Simulation summary

According to PBEsol, CoMnNi4 (Pm) has a net magnetization of 1.12 μ_B/atom.
At the HSE06 level, CaFeRaSe6Sr (F-43m, No. 216) shows a net magnetization of 0.35 μ_B/atom.
At the optPBE-vdW level, Co2Fe8Pt (C2/m, No. 12) shows a net magnetization of 2.27 μ_B/atom.
According to PBEsol, C5CuFeN6O (I4mm, No. 107) has a net magnetization of 0.07 μ_B/atom.